formula  space group  case  theory  remark  ionisation energy [eV]
Rb$_2$CdZn$_2$S$_4$ (rubidium cadmium zinc sulfide)  C2/m  (010)-oriented surface, film thickness 5.8 Å  LDA  -  3.79
Mg$_2$ZnO$_3$ (magnesium zinc oxide)  Cmmm  (010)-oriented surface, film thickness 19.1 Å  LDA  -  4.81
MgS$_2$ (magnesium sulfide)  R-3m  (11-20)-oriented surface, film thickness 3.9 Å  PBEsol  -  5.62
PtS$_2$ (platinum sulfide)  Fd-3m  (001)-oriented surface, film thickness 10.0 Å  r2SCAN  -  5.84
CsLiSnCl6  P312  (11-20) surface, 9.8 Å film  HSE06  -  7.39
BiRhBr$_6$ (bismuth rhodium bromide)  -  freestanding sheet  vdW-DF2  -  6.71
Cd2SnS2Se  P3m1  (11-20) surface, 9.9 Å film  PBEsol  -  4.59
Na$_3$Ca$_2$TaO$_6$ (sodium calcium tantalum oxide)  Fddd  (001)-oriented surface, film thickness 4.9 Å  PBEsol  -  3.53
BSe  R-3m  freestanding sheet, 4-layer  r2SCAN+D3(BJ)  -  5.14
Cs$_2$HOCl  -  (010)-oriented film, film thickness ~9 Å, plane indexed on the ordered lattice, K replacing the outermost Cs atoms  HSE06  -  5.88
GaInSSe  P3m1  freestanding sheet, 4-layer  r2SCAN+D3(BJ)-ATM  doubtful  5.73
Bi$_2$Se$_2$Te  R3m  freestanding sheet, number of layers: 1  rVV10  doubtful  5.59